{"formula": "amorphous form of InGaZnO₄", "case": "In atom (bonded to 6 O; 3.65 Å from the defect) at an O vacancy (charge 0; the missing O was bonded to 2 Ga and 1 Zn; nearest metals Ga at 1.3 Å, Zn at 1.9 Å, Ga at 2.5 Å, Ga at 3.1 Å and Zn at 3.4 Å)", "xc": "LAK on r²SCAN geometries", "remark": "such values missed their lab check, which had only other elements; a learned potential made the glass", "¹¹⁵In NMR quadrupolar coupling parameter C_Q [MHz]": 236}